LiCd2InSe4 (space group I-42m), +3% biaxial strain in the (001) plane, other dimensions held | PET-OMat-S (machine-learned potential) | energy relative to the unstrained cell 11.46 meV/atom | mean in-plane stress, positive in tension 2.022 GPa
trigonal Ga5In3Se5S3 (space group P3m1), +0.75% biaxial strain parallel to (0001) | PET-OMat-S+D3(BJ) (machine-learned potential) | energy relative to the unstrained cell 0.888 meV/atom | mean in-plane stress, positive in tension 0.749 GPa
orthorhombic Sn3Sr4Si (space group Pmm2), uniaxial [001] strain of +3% | MACE-MPA-0 (machine-learned potential) | energy relative to the unstrained cell 5.562 meV/atom | uniaxial stress, positive in tension 1.736 GPa
orthorhombic FePd3Co2 (space group Pmm2), -1.5% [001] uniaxial strain, lateral dimensions fixed | EAM (force field) | energy relative to the unstrained cell 2.663 meV/atom | uniaxial stress, positive in tension -4.386 GPa
AuSnSb (space group P213), +3% biaxial strain in the (001) plane, other dimensions held | PET-MAD-S 1.6 (machine-learned potential) | energy relative to the unstrained cell 24.20 meV/atom | mean in-plane stress, positive in tension 4.768 GPa
high-pressure clinoenstatite (MgSiO3) (space group C2/c), under +5.4% shear between [001] and [010] | r2SCAN | energy relative to the unstrained cell 9.301 meV/atom | shear stress 5.484 GPa
monoclinic AlGa3InSb5 (space group Cm), uniaxial [1-100] strain of -1.5% | r2SCAN | energy relative to the unstrained cell 1.808 meV/atom | uniaxial stress, positive in tension -1.236 GPa
orthorhombic CdCu2GeS2Te2 (space group Fmm2), uniaxial [001] strain of +1.5% | PBEsol | energy relative to the unstrained cell 0.646 meV/atom | uniaxial stress, positive in tension 0.624 GPa
orthorhombic Al4CO4 (space group Cmc21), biaxially strained by +2% in the (001) plane, cell otherwise fixed | PBEsol (remark: doubtful: two programs disagree under PBEsol) | energy relative to the unstrained cell 9.187 meV/atom
Ge6SnSi3C6 (space group Pm), +2% biaxial strain in the (001) plane | HSE06 (remark: doubtful: two programs disagree under PBEsol) | energy relative to the unstrained cell 12.53 meV/atom
trigonal Al2LuYO6 (space group P-3m1), uniaxial [1-100] strain of +1% | PET-MAD-S 1.6 (machine-learned potential) | energy relative to the unstrained cell 0.681 meV/atom | uniaxial stress, positive in tension 1.877 GPa
orthorhombic HgAg2GeSe4 (space group Pmn21), +2% biaxial strain parallel to (001) | N12 | energy relative to the unstrained cell 4.648 meV/atom | mean in-plane stress, positive in tension 1.482 GPa
CdI2-type NiO2, uniaxial [1-100] strain of -0.8% | r2SCAN+D3(BJ) | energy relative to the unstrained cell 0.718 meV/atom | uniaxial stress, positive in tension -2.924 GPa
orthorhombic Ir10TiTa (space group Pmmm), -1% biaxial strain parallel to (001) | PET-OMat-S (machine-learned potential) | energy relative to the unstrained cell 4.805 meV/atom | mean in-plane stress, positive in tension -5.279 GPa
monoclinic AlInPSb (space group P21/m), -2% biaxial strain parallel to (001) | r2SCAN (remark: doubtful) | energy relative to the unstrained cell 6.500 meV/atom
orthorhombic Co6Mn5Ge (space group Immm), +2% [001] uniaxial strain, lateral dimensions fixed | PET-OMat-S (machine-learned potential) | energy relative to the unstrained cell 4.868 meV/atom | uniaxial stress, positive in tension 6.614 GPa
rhombohedral Ti2ZrAl4O12 (space group R-3), uniaxial [11-20] strain of +1.5% | PET-OMat-S (machine-learned potential) | energy relative to the unstrained cell 1.885 meV/atom | uniaxial stress, positive in tension 4.066 GPa
W5Al2C3 (space group R-3m), -4.5% biaxial strain in the (11-20) plane, other dimensions held | PET-MAD-S 1.6 (machine-learned potential) | energy relative to the unstrained cell 97.57 meV/atom | mean in-plane stress, positive in tension -29.41 GPa
tetragonal SnWSr4O8 (space group P4/mmm), uniaxial [100] strain of +4.5% | MACE-MPA-0 (machine-learned potential) | energy relative to the unstrained cell 13.77 meV/atom | uniaxial stress, positive in tension 6.049 GPa
hexagonal Laves phase Os2Y, biaxially strained by +3.6% in the (0001) plane, cell otherwise fixed | PET-OMAD-S (machine-learned potential) | energy relative to the unstrained cell 60.44 meV/atom | mean in-plane stress, positive in tension 14.18 GPa
delafossite CuInO2 (space group R-3m), +1.5% shear strain between [1-100] and [11-20] | PET-OMat-S (machine-learned potential) | energy relative to the unstrained cell 0.479 meV/atom | shear stress 0.740 GPa
orthorhombic Sc2GaN3 (space group Cmcm), biaxially strained by +3% in the (100) plane, cell otherwise fixed | PBEsol (remark: doubtful: two programs disagree under PBEsol) | energy relative to the unstrained cell 25.27 meV/atom
KAlO2 (space group Pbca), +1.6% biaxial strain in the (001) plane | r2SCAN | energy relative to the unstrained cell 2.324 meV/atom | mean in-plane stress, positive in tension 1.606 GPa
cubic Co7W (space group Fm-3m), -1% biaxial strain parallel to (001) | LDA | energy relative to the unstrained cell 2.063 meV/atom | mean in-plane stress, positive in tension -3.331 GPa